Relaxed structures from a DFT study of Al on Ga's site next to Al on Ga's site in GaN (P63mc)

They can include metastable forms, forms that only their symmetry keeps from distorting, and reference structures, such as a clean host or a free molecule. Many lattices were held, and may come from another functional. Learned potentials proposed many of the starting structures, and made any amorphous part.

A supercell with the defect (2 Al, 76 Ga and 78 N atoms), relaxed in r2SCAN:
156
Lattice="11.1438 -2.7574 5.1846 -1.592 -8.2721 10.3692 6.3679 -5.5148 -10.3692" pbc="T T T"
N 7.96 -6.385 -8.398
Ga 6.375 -7.346 -7.778
N 6.369 -7.354 -5.823
N 9.555 -7.351 -5.824
N 12.746 -7.352 -5.822
N 4.78 -4.594 -5.832
Ga 6.368 -9.192 -5.181
Ga 4.777 -6.433 -5.187
Ga 7.961 -6.424 -5.199
Ga 11.149 -6.434 -5.186
N 6.365 -9.194 -3.226
N 9.55 -9.192 -3.231
N 12.737 -9.192 -3.23
N 15.921 -9.192 -3.231
N 4.776 -6.433 -3.234
N 7.96 -6.43 -3.241
N 11.148 -6.435 -3.232
N 3.184 -3.675 -3.232
N 6.371 -3.678 -3.24
Ga 4.774 -10.117 -2.581
Ga 7.959 -10.112 -2.59
Ga 11.144 -10.109 -2.592
Ga 14.33 -10.11 -2.592
Ga 6.369 -7.352 -2.598
Ga 9.551 -7.352 -2.597
Ga 12.742 -7.353 -2.593
Ga 15.94 -7.349 -2.605
Ga 4.777 -4.594 -2.596
Ga 7.96 -4.595 -2.593
N 6.325 -12.843 -0.625
N 4.777 -10.163 -0.617
N 7.96 -10.113 -0.636
N 11.144 -10.11 -0.638
N 14.328 -10.111 -0.638
N 3.188 -7.361 -0.639
N 6.366 -7.358 -0.642
N 9.551 -7.353 -0.641
N 12.738 -7.353 -0.639
N 4.775 -4.594 -0.641
N 7.96 -4.596 -0.639
N 11.143 -4.594 -0.64
N 3.177 -1.83 -0.635
Al 4.781 -11.951 0.006
Ga 7.943 -11.951 0.008
Ga 14.328 -11.95 0.002
Ga 11.139 -11.95 0
Ga 3.19 -9.203 -0.002
Ga 6.362 -9.2 -0.002
Ga 9.551 -9.192 0
Ga 12.737 -9.191 0
Ga 4.776 -6.434 -0.001
Ga 7.957 -6.437 0
Ga 11.144 -6.434 -0.002
Ga 14.331 -6.434 -0.003
Ga 3.182 -3.673 -0.001
Ga 6.368 -3.677 0.001
Ga 9.552 -3.675 0.003
Ga 1.588 -0.904 0.009
N 4.82 -11.974 1.913
N 9.553 -14.706 1.953
N 7.917 -11.973 1.97
N 11.136 -11.95 1.953
N 14.328 -11.952 1.958
N 3.188 -9.198 1.953
N 6.368 -9.19 1.952
N 9.548 -9.197 1.953
N 12.735 -9.193 1.954
N 1.594 -6.435 1.953
N 4.775 -6.432 1.953
N 7.96 -6.434 1.953
N 11.143 -6.435 1.953
N 3.181 -3.67 1.954
N 6.367 -3.676 1.954
N 9.553 -3.673 1.959
Al 6.361 -12.863 2.576
Ga 9.539 -12.866 2.59
Ga 12.731 -12.868 2.593
Ga 4.782 -10.127 2.58
Ga 7.955 -10.119 2.589
Ga 11.142 -10.111 2.592
Ga 14.329 -10.112 2.592
Ga 3.186 -7.358 2.592
Ga 6.367 -7.353 2.591
Ga 9.551 -7.355 2.592
Ga 12.736 -7.354 2.592
Ga 1.592 -4.595 2.594
Ga 4.773 -4.592 2.592
Ga 7.96 -4.595 2.593
Ga 11.145 -4.595 2.595
Ga 3.178 -1.827 2.59
Ga 6.368 -1.838 2.592
N 6.366 -12.866 4.48
N 9.552 -12.868 4.544
N 12.736 -12.868 4.545
N 1.592 -10.109 4.546
N 4.777 -10.113 4.537
N 7.961 -10.11 4.544
N 11.145 -10.111 4.546
N 3.184 -7.353 4.546
N 9.554 -7.352 4.546
N 12.738 -7.355 4.545
N 6.369 -7.35 4.545
N 1.592 -4.596 4.548
N 4.777 -4.594 4.546
N 7.966 -4.589 4.547
N 14.375 -15.599 4.568
N 11.148 -4.595 4.55
Ga 12.749 -14.707 5.185
Ga 4.785 -11.953 5.173
Ga 7.952 -11.954 5.169
Ga 11.144 -11.95 5.184
Ga 3.186 -9.193 5.182
Ga 6.368 -9.19 5.18
Ga 9.552 -9.192 5.185
Ga 12.739 -9.195 5.184
Ga 1.59 -6.436 5.187
Ga 4.776 -6.434 5.185
Ga 7.962 -6.431 5.184
Ga 11.147 -6.434 5.185
Ga 3.184 -3.675 5.184
Ga 6.37 -3.676 5.186
Ga 9.559 -3.667 5.186
N 12.745 -14.707 7.139
N 7.957 -11.951 7.127
N 11.145 -11.95 7.137
N 3.184 -9.192 7.138
N 6.367 -9.191 7.134
N 9.553 -9.19 7.138
N 1.588 -6.436 7.142
N 4.774 -6.434 7.14
N 7.96 -6.434 7.138
N 11.148 -6.429 7.139
Ga 9.549 -12.867 7.773
Ga 12.737 -12.868 7.777
Ga 1.591 -10.108 7.778
Ga 4.777 -10.111 7.774
Ga 7.959 -10.111 7.771
Ga 11.145 -10.111 7.775
Ga -0.006 -7.35 7.786
Ga 3.181 -7.353 7.779
Ga 6.368 -7.353 7.778
Ga 9.553 -7.35 7.776
N 4.775 -10.11 9.729
N 7.959 -10.111 9.726
N 11.144 -10.11 9.729
N 3.173 -7.351 9.735
N 6.366 -7.353 9.733
N 9.552 -7.352 9.73
Ga 11.143 -11.948 10.371
Ga 3.183 -9.191 10.371
Ga 6.369 -9.193 10.371
Ga 9.551 -9.192 10.367
N 11.143 -11.946 12.326
N 6.371 -9.194 12.327
N 9.551 -9.192 12.318
Ga 7.965 -10.107 12.975
